At the optB86b-vdW level, tetragonal rutile VO$_{2}$ (remark: doubtful: it includes the strain energy of another functional's geometry) shows an energy relative to the fluorite phase of -298.4 meV atom⁻¹.